| Formula | Symmetry | System | Theory | Remark | Result |
|---|---|---|---|---|---|
| amorphous HfO2 with 6.7 OH per nm², then with OH replaced by Br at 6.7 per nm² | - | recoil ejection of HfBr3 from the surface, kick along the outward normal to the entire HfBr3 group with the ligands it shares with neighbours, 2 Hf–O and 1 Br–Hf surface bonds, Hf 2.07 Å beneath the top atom, cell area 1.19 nm², 0 K | r2SCAN molecular dynamics | not checked against measurements; a learned potential made the glass | estimated residual outward kinetic energy of HfBr3O after escape, for a recoil energy of 11.16 eV 0.81 eV; estimated residual outward kinetic energy of HfBr3O after escape, for a recoil energy of 12.08 eV 1.72 eV |
| α-cristobalite SiO2(101) with 4.9 single silanols per nm² | - | reaction O-Ta(OEt)4* + H2O → O-Ta(OH)(OEt)3* + EtOH (co-reactant's ligand exchange; following O-H* + Ta(OEt)5 → O-Ta(OEt)4* + EtOH; the grafted Ta is bonded to one O and one OH of the surface), 1.63 nm² cell | r2SCAN+rVV10 | so low a frequency is only rough | lower bound on the imaginary frequency of the transition state 73 cm⁻¹ |
| initially bare Cu(110), then modified (added N: 2.8 per nm²) | - | recoil ejection of N from the surface, kick along the outward normal to the N atom, which has 4 N-Cu bonds to the surface and lies 0.02 Å below the highest atom, 0.72 nm² cell at 0 K, one trajectory after a recoil of 5.247 eV | r2SCAN molecular dynamics | - | N rise (t = 6.47 fs) 0.54 Å; N rise (t = 13.75 fs) 1.07 Å; N rise (t = 21.32 fs) 1.51 Å; N rise (t = 34.54 fs) 2.03 Å; N rise (t = 51.32 fs) 2.50 Å; N rise (t = 76.58 fs) 3.02 Å |
| rock-salt PbSe | Fm-3m | interstitial P | r2SCAN+rVV10 | the spin is unsure; a lower state may be missing | number of unpaired electrons (q = +3) 0.0; number of unpaired electrons (q = +1) 0.0; number of unpaired electrons (q = 0) 1; number of unpaired electrons (q = -1) 0.0 |